Calculated properties

Compound, System, Functional, Remark, Result
reaction AlH3(N(CH3)3)* → AlH2(N(CH3)3)* + H* on Al-terminated Al3Ti(110) precovered with 7.1 CH3 per nm², 1.4 nm² cell, rev-vdW-DF2, "the layer has a lower arrangement that the search missed; the layer rearranges into a higher form than its reference, and a lower one may exist; the search may have missed a lower arrangement of the layer; the layer is metastable", "dTS(Al-H), breaking bond 2.12 angstrom; ν‡ (magnitude of the imaginary frequency, fixed slab) 352 1/cm; ZPVE correction to the forward barrier height -0.02 eV"
the reaction AlH(CH3)2* → Al(CH3)2* + H* on Al-terminated Al3Ta(110) precovered with 3.6 N(CH3)2 per nm², 1.4 nm² cell, rev-vdW-DF2, -, "dTS(Al-H), breaking bond 2.98 angstrom; ν‡ (magnitude of the imaginary frequency, fixed slab) 204 1/cm; net atomic Bader charges summed over the adsorbate in the transition state -1.20 e; ZPVE correction to the forward barrier height -0.07 eV"